Computed values

zinc-blende aluminium arsenide (F-43m), As-site O neighboring Al-site Si, q = 0
functional: r²SCAN
Bader charge of Al (mean over 3 atoms 2.5 Å from the defect's centre): 2.10 e
Bader charge of As (mean over 3 atoms 3.4 Å from the defect's centre): -1.74 e
Bader charge of As (mean over 6 atoms 3.9 Å from the defect's centre): -1.97 e
Bader charge of As (mean over 3 atoms 4.6 Å from the defect's centre): -1.99 e

alpha-Al2O3 (R-3c), La on Al's site next to Zn on Al's site, charge -1, atom: Al with 6 O at 1.84 to 1.98 Å, 2.8 Å from the defect
functional: r²SCAN
Bader charge of Al (ground state): 2.52 e
change in the Bader charge of Al (from the perfect crystal): 0.00 e

Ir (iridium) (Fm-3m), cleavage along a (111) plane doped with Al at Ir sites, Al in the uncleaved crystal, Al areal density 3.91 nm⁻², i.e. 1 per 4 primitive 2D cells, uncharged cell, interlayer spacing 2.22 Å at the cut
functional: r²SCAN
Bader charge of Al: 2.25 e
shortest Al-Ir distance: 2.715 Å
expansion normal to the sheet: 0.01 Å

H/Ru(0001) (1 ML, fcc hollow), Al atom (in a molecule with no bond to the surface; bonded to O and 2 C) of intact adsorbed AlMe2(OiPr), surface coverage 0.99 nm⁻²
functional: r2SCAN on r2SCAN+rVV10 geometries
remark: at best metastable, as a reacted form is lower; a charge-transfer final state, so the main line may lie higher
Bader charge of Al (with the core hole, counting its charge): 2.29 e
adsorbate's gain of Bader electrons with the core hole (which overstates the charge transfer): 0.46

α-quartz SiO2(10-10) with 7.6 vicinal silanols per nm², Al atom (bonded to 3 C, and to O of the surface) of intact adsorbed AlMe3, surface coverage 0.76 nm⁻²
functional: r2SCAN on r2SCAN+rVV10 geometries
Bader charge of Al (ground state): 2.32 e
Bader charge of Al (with the core hole, counting its charge): 2.43 e
adsorbate's gain of Bader electrons with the core hole (which overstates the charge transfer): 0.12

adsorbate-free Al(111), surface Al atom (bonded to 8 Al, and to F of the adsorbate; 0.3 Å above the adsorbate-free surface's top heavy atom; one of 2 alike) beside reacted MoF6 (split into F4Mo (on Al) and 2 × F (on Al)), surface coverage 0.91 nm⁻²
functional: r2SCAN on r2SCAN+rVV10 geometries
remark: other products may be lower
Bader charge of Al (ground state): 0.95 e
Bader charge of Al (with the core hole, counting its charge): -0.29 e
range of the initial-state Al 2p3/2 shifts over the like atoms (highest less lowest): 0.24 eV

ordered Hf0.5Zr0.5O2 (Pc), Zr-site Al neighboring Hf-site Ti, polar orthorhombic phase, Hf and Zr in alternate (001) planes, charge -1, atom: Al with 6 O at 1.91 to 2.10 Å, part of the defect
functional: r²SCAN
Bader charge of Al (ground state): 2.52 e

bare AlN(10-10), surface Al atom (bonded to H and 3 N; 0.1 Å above the adsorbate-free surface's top heavy atom; one of 2 alike) beside reacted Si2H6 (split into H4Si2 (on N) and 2 × H (on Al)), coverage 1.08 per nm²
functional: r2SCAN on r2SCAN+rVV10 geometries
remark: other products may be lower
Bader charge of Al (ground state): 2.35 e
Bader charge of Al (with the core hole, counting its charge): 2.53 e

monoclinic zirconium(IV) oxide, Zr-site Al neighboring Zr-site Ta, charge 0, atom: Al with 6 O at 1.86 to 2.09 Å, part of the defect
functional: r²SCAN
Bader charge of Al (ground state): 2.52 e

germanium-I, Al on a lattice site neighboring the Li interstitial, at the measured lattice, charge 0, atom: Al with 4 Ge at 2.41 to 2.49 Å and 1 Li at 2.55 Å, part of the defect
functional: r²SCAN
Bader charge of Al (ground state): 1.77 e

zinc-blende ZnS, Zn-site Al neighboring the H interstitial, charge 0, atom: Al with 1 H at 1.64 Å and 4 S at 2.32 to 2.56 Å, part of the defect
functional: r²SCAN
Bader charge of Al (ground state): 2.29 e

rutile titanium(IV) oxide, Ti-site Al neighboring the H interstitial, charge 0, atom: Al with 6 O at 1.87 to 1.96 Å, part of the defect
functional: r²SCAN
Bader charge of Al (ground state): 2.52 e